1. indium gallium zinc oxide (ZnInGaO₄) (space group No. 160), iridium substituting for zinc (Ir_Zn), ordered approximant, 1e20 defects/cc, each with charge +3, excl. free-carrier scattering, directional avg.: PBEsol (partly with r2SCAN force constants) + T-matrix and Boltzmann transport (remark: the same calculation in r2SCAN missed its lab check on dopants that give free carriers; the real, disordered material conducts heat much less well) lattice thermal conductivity κ_L at 300 K in the mass-only approximation for defect scattering 17.5 W m-1 K-1